Computed values

Crystal, Space group, Theory, Computed difference between the minimum direct gap and the fundamental band gap of the freestanding monolayer [eV], Ionisation energy of a free-standing layer [eV], Vacuum potential step across an isolated monolayer [eV], Computed Eg(monolayer) − Eg(bulk) [eV], Areal magnetization of an isolated monolayer [μB per nm²]
AsSe2, "C2, monoclinic", r2SCAN+rVV10, 0.15, 5.47, 0.00, 0.73, 0